TaSi2 (P6222), Se on Si's site at the stacking fault on (0001), with a shift of 1/6[2-1-10] by r2SCAN => Bader charge of Se (on the site nearest the fault plane) -0.90 e, distance from Se to its nearest atom (on the site nearest the fault plane) 2.6 Å, Bader charge of Se (far from the fault) -0.90 e, distance from Se to its nearest atom (far from the fault) 2.598 Å, relaxation volume (far from the fault) 3.3 Å³
N on O's site in amorphous In2O3, at an O site originally bonded to In at 2.09 Å, In at 2.10 Å, In at 2.17 Å by HSE06 (remark: a learned potential made the glass; not checked against measurements, and a related check on crystals missed; the RPA puts such levels lower in energy; one site in one model) => transition level below conduction band (+1/-1) 0.35 eV
Al single atom + 2 V_Se2 (adjacent columns) in free-standing 1H-WSe<sub>2</sub> monolayer by r2SCAN+rVV10 (remark: not checked against measurements; leaving the opening costs more) => barrier to pass through the sheet from where it lands 0.55 eV, barrier to pass through the sheet from its deepest site 0.66 eV
4H-carborundum, H-H pair (H<sub>i</sub>–H<sub>i</sub>), ground-state structure at each charge state q by DD-r2SCAN (remark: the pair may not be bound; not checked against measurements) => lowest principal value of the elastic dipole (positive if it expands the crystal) (charge -2, Fermi level at the valence band top) 3.7 eV, middle principal value of the elastic dipole (positive if it expands the crystal) (charge -2, Fermi level at the valence band top) 4.7 eV, highest principal value of the elastic dipole (positive if it expands the crystal) (charge -2, Fermi level at the valence band top) 16.2 eV
the reaction CH3CH2CH2CH* → CH3CH2CH2C* + H* on N/Ti-terminated TiN(100) by harmonic transition-state theory on optB88-vdW//rev-vdW-DF2 (remark: the same calculation in rev-vdW-DF2 missed its lab check on barriers) => log10 of the forward rate constant in s⁻¹ (200 °C) 1.6, log10 of the forward rate constant in s⁻¹ (300 °C) 3.6, log10 of the forward rate constant in s⁻¹ (400 °C) 5.0, log10 of the backward rate constant in s⁻¹ (300 °C, per site at unit coverages) 8.7
the aqueous half-reaction [Sn(OH)(H2O)5]³⁺ + 2 e⁻ ⇌ [Sn(OH)(H2O)3]⁺ + 2 H2O by r2SCAN-D4/SMD//B3LYP-D4 with no outer waters and a literature proton hydration energy (remark: the same calculation in ωB97M-V/SMD missed its lab check; the method's mean absolute error on like measurements is 0.26 V) => standard reduction potential vs SHE 0.85 V
rock-salt magnesium monoxide, vacancy-H pair (V<sub>Mg</sub>–H<sub>i</sub>), charge +1, spin 1, about Cs symmetry, nucleus: O with 6 Mg at 2.05 to 2.14 Å, 5.9 Å from the atom with the most spin by r2SCAN on HSE06 geometries (remark: HSE06, which gave the structure, may spread the hole too far; in a test radical the isotropic part was over 25% off the all-electron value) => isotropic ¹⁷O hyperfine coupling a -1.82 MHz, axial ¹⁷O hyperfine coupling b (A∥ = a + 2b) -3.04 MHz
one titanium atom on a free-standing graphene sheet with a four-atom vacancy (a carbon atom and its three bonded neighbours removed) by HSE06+rVV10 on r2SCAN+rVV10 geometries (remark: the same calculation in r2SCAN+rVV10 missed its lab check) => binding energy (at its deepest site, against the free atom, positive if bound) 5.27 eV, energy relative to an adatom on the pristine sheet (at its deepest site) -3.93 eV